AlN (aluminum nitride) [P63mc], ordered alloy with B substituting for 1 of 2 Al atoms, wurtzite structure, neutral AlBN2 supercell, space group Cm, B occupying complete (0001) planes, sheared on (10-10) along [-12-10], all other stress components relaxed
functional: r²SCAN
remark: the cell distorts with no load, and only one orientation of that was followed; B has broken a bond, so the cell is no longer wurtzite
stored elastic energy under 1.4% shear deformation: 0.6 meV/atom
stored elastic energy under 3.5% shear deformation: 3.3 meV/atom
stored elastic energy under 7% shear deformation: 12.2 meV/atom
stored elastic energy under 10.5% shear deformation: 24.8 meV/atom
stored elastic energy under 12.2% shear deformation: 32.1 meV/atom
stored elastic energy under 14% shear deformation: 39.6 meV/atom

hexagonal Ru (ruthenium metal) [P63/mmc], fully relaxed (0001)[2-1-10] shear deformation
functional: r²SCAN
stored elastic energy under 1.4% shear deformation: 1.6 meV/atom
stored elastic energy under 3.5% shear deformation: 10.2 meV/atom
stored elastic energy under 7% shear deformation: 39.6 meV/atom

cubic HfC (hafnium monocarbide) [Fm-3m], under uniaxial tension along [100], all other stress components relaxed
functional: r²SCAN
remark: past the first instability in r2SCAN
stored elastic energy at 10% elongation: 132.5 meV/atom
stored elastic energy at 12.5% elongation: 189.5 meV/atom
stored elastic energy at 15% elongation: 250.3 meV/atom
stored elastic energy at 17.5% elongation: 313.1 meV/atom
stored elastic energy at 20% elongation: 376.6 meV/atom
stored elastic energy at 22.5% elongation: 440.0 meV/atom

cubic Co (cobalt) [Fm-3m], under uniaxial tension along [111], all other stress components relaxed
functional: PBEsol
stored elastic energy at 1% elongation: 1.4 meV/atom
stored elastic energy at 2.5% elongation: 8.0 meV/atom
stored elastic energy at 5% elongation: 29.7 meV/atom
stored elastic energy at 7.5% elongation: 62.8 meV/atom
stored elastic energy at 10% elongation: 105.2 meV/atom

NbSi2 [P6222], C40 structure, in shear on (11-20) along [0001], other stresses relaxed
functional: r²SCAN
remark: past the first instability in r2SCAN
stored elastic energy under 21% shear deformation: 262.8 meV/atom
stored elastic energy under 21.9% shear deformation: 281.6 meV/atom
stored elastic energy under 22.8% shear deformation: 291.8 meV/atom
stored elastic energy under 24.5% shear deformation: 303.5 meV/atom

W (tungsten) [Im-3m], ordered alloy with Ta substituting for 1 of 16 W atoms, neutral W15Ta supercell, space group Pm-3m, uniaxial tension along [100], transverse stresses relaxed
functional: r²SCAN
stored elastic energy at 15% elongation: 311.6 meV/atom
stored elastic energy at 17.5% elongation: 385.7 meV/atom
stored elastic energy at 18.8% elongation: 422.0 meV/atom
stored elastic energy at 20% elongation: 457.2 meV/atom

TaC [Fm-3m], in shear on (001) along [110], other stresses relaxed
functional: r²SCAN
stored elastic energy under 1.4% shear deformation: 1.3 meV/atom
stored elastic energy under 3.5% shear deformation: 8.2 meV/atom
stored elastic energy under 7% shear deformation: 32.8 meV/atom
stored elastic energy under 10.5% shear deformation: 73.3 meV/atom
stored elastic energy under 14% shear deformation: 128.7 meV/atom
stored elastic energy under 17.5% shear deformation: 198.5 meV/atom